According to DFT (PBE), Ag11CuSn4 [#6] (biaxial ε∥ = -3%, (001) plane) has a longest distance from Ag to its first shell of neighbours of 3.287 Å and a strain normal to the (001) plane of 4.920 %.
According to DFT (r2SCAN), Pd3Ag3Sn2 [#25] has a longest distance from Ag to its first shell of neighbours of 3.026 Å.
According to DFT (PBE), AgCuS2 [#14] (biaxial ε∥ = -2.4%, (001) plane) has a longest distance from Ag to its first shell of neighbours of 2.503 Å and a strain normal to the (001) plane of 2.661 %.
At the DFT (PBE) level, Co5AgCu2 [#6] (biaxial ε∥ = -0.8%, (100) plane) shows a longest distance from Ag to its first shell of neighbours of 2.625 Å and a strain normal to the (100) plane of 0.786 %.
At the DFT (PBE) level, AgAl [#59] shows a longest distance from Ag to its first shell of neighbours of 3.098 Å.
According to DFT (r2SCAN), AuAg2In2 [#41] (at a pressure of 2 GPa) has a longest distance from Ag to its first shell of neighbours of 3.157 Å and a change in volume of -2.618 %.
According to DFT (PBE), AgLiTa2O6 [#65] (at a pressure of 12 GPa) has a longest distance from Ag to its first shell of neighbours of 2.690 Å and a change in volume of -6.429 %.
According to DFT (PBEsol), KSc2AgO4 [#12] (uniaxial strain ∥ [100]: -3%) has a longest distance from Ag to its first shell of neighbours of 2.425 Å and a mean transverse strain of 0.904 %.